Simulation summary

divanadium carbide [#164] by DFT (PBE) (remark: without LO-TO splitting) => highest Γ-point phonon frequency 676 cm^-1
ordered Sc<sub>0.5</sub>Al<sub>0.5</sub>N [#160] by rSCAN (remark: doubtful) => m<sub>e</sub>* 1.90 m_0